{"formula": "NaHoSe2", "sg": "R-3m", "case": "600 K", "xc": "r2SCAN+rVV10", "median speed (heat carriers along the best direction) [km/s]": 1.4, "median lifetime (heat carriers along the best direction) [ps]": 5.4}
{"formula": "BaLu2O4", "sg": "Fd-3m", "xc": "r2SCAN", "nearest neighbours (Lu–O) [Å]": 2.26, "nearest neighbours (Ba–O) [Å]": 2.48}
{"formula": "Sn3Ge", "sg": "P-4m2", "xc": "PBEsol+SOC", "resistivity at 300 K (a) [μΩ cm]": 22, "resistivity at 300 K (c) [μΩ cm]": 25}
{"formula": "MnIn2GeO6", "sg": "R3", "xc": "r2SCAN+U", "calculated non-polar reference's band gap [eV]": 0.81}
{"formula": "Cu2InGaTe2Se2", "sg": "C2", "case": "electrons", "xc": "r2SCAN+SOC", "remark": "The undoped crystal's own electrons and holes change the coefficient by 10 μV/K or more up to 10¹⁸ per cm³ at 600 K and up to 10¹⁹ at 900 K, and the second set's often at heavier doping and lower temperature too. Those values hang on the gap, and on giving electrons and holes the same relaxation time. r2SCAN usually makes a gap too narrow. HSE06 gives these bands a gap of 0.84 eV", "Seebeck coefficient at 300 K (doping 1e+18 per cm³) [μV/K]": -150, "Seebeck coefficient at 300 K (doping 1e+19 per cm³) [μV/K]": -54, "Seebeck coefficient at 300 K (doping 1e+20 per cm³) [μV/K]": -46}
{"formula": "BiB4O6(OH)3", "sg": "P-1", "case": "holes", "xc": "r2SCAN+SOC", "Seebeck coefficient at 300 K (doping 1e+18 per cm³) [μV/K]": 681, "Seebeck coefficient at 300 K (doping 1e+19 per cm³) [μV/K]": 483, "Seebeck coefficient at 300 K (doping 1e+20 per cm³) [μV/K]": 284, "Seebeck coefficient at 300 K (doping 1e+21 per cm³) [μV/K]": 91}
{"formula": "RbTbS2", "sg": "R-3m", "case": "electrons", "xc": "HSE06", "Seebeck coefficient at 300 K (doping 1e+18 per cm³) [μV/K]": -527, "Seebeck coefficient at 300 K (doping 1e+19 per cm³) [μV/K]": -331, "Seebeck coefficient at 300 K (doping 1e+20 per cm³) [μV/K]": -149, "Seebeck coefficient at 300 K (doping 1e+21 per cm³) [μV/K]": -40}
{"formula": "Ca8Bi3Sb3", "sg": "C2", "case": "600 K", "xc": "r2SCAN+rVV10", "frequency below which heat is carried in 100 nm grains (50%) [cm-1]": 32, "frequency below which heat is carried in 100 nm grains (90%) [cm-1]": 76}